Calculated properties

With r²SCAN with spin–orbit coupling, we obtain for MgMn3P4Ru3 (#187) a magnetocrystalline anisotropy constant of -0.95 MJ/m³ and a magnetic anisotropy energy (MAE) of -0.29 meV per magnetic atom. Calculations on K2SSeSn (#11) with r²SCAN+rVV10 yield an energy above the convex hull of 86 meV/atom, a cohesive energy of 3.25 eV per atom, a density of 3.11 g/cm3 and an E_form (SOC) of -1.031 eV per atom. Calculations on CuGaLaNi (#160) with r2SCAN yield an orbital-resolved DOS at EF for La 5d (eV⁻¹ per La atom) of 0.93, an orbital-resolved DOS at EF for La 4f (eV⁻¹ per La atom) of 0.079, an orbital-resolved DOS at EF for Ni 3d (eV⁻¹ per Ni atom) of 0.64, an orbital-resolved DOS at EF for Cu 3d (eV⁻¹ per Cu atom) of 0.13, an orbital-resolved DOS at EF for Ga 4s (eV⁻¹ per Ga atom) of 0.026 and an orbital-resolved DOS at EF for Ga 4p (eV⁻¹ per Ga atom) of 0.59. With r²SCAN+rVV10, we obtain for UO2(NO3)2·6H2O (Cmc21) a calculated Eg of 3.0 eV. Calculations on Ga2La4Zn (#166) with r2SCAN yield an average Bader charge of La of 1.08 e, an average Bader charge of Zn of -0.82 e and an average Bader charge of Ga of -1.74 e. With r2SCAN, we obtain for NbPd14Zn (#123) an average atomic basin volume of niobium from Bader analysis of 12.3 Å3, an average atomic basin volume of palladium from Bader analysis of 15.4 Å3 and an average atomic basin volume of zinc from Bader analysis of 11.1 Å3. With r2SCAN, we obtain for Ag2AlGa3 (#12) an electric field gradient Vzz at Al of 1.45 ×10²¹ V/m², an Al quadrupolar asymmetry parameter ηQ of 0.70, an unsigned quadrupole coupling constant (QCC) of Al of 5.13 MHz and a maximum aluminum nuclear quadrupole resonance (NQR) frequency of 1.42 MHz. With r²SCAN+U, we obtain for CoLa8Mn7O24 (#221) an average Bader charge of La of 2.17 e, an average Bader charge of Co of 1.37 e, an average Bader charge of Mn of 1.82 e and an average Bader charge of O of -1.31 e.